{"formula": "InGaSSe", "case": "sheet, two layers, parallel, Se over a hollow", "xc": "revPBE+D3(BJ)", "calculated smallest direct gap [eV]": 1.298}
{"formula": "GeSc2Se2Te2", "case": "ultrathin sheet", "xc": "optB88-vdW", "remark": "doubtful", "electron affinity [eV]": 5.30}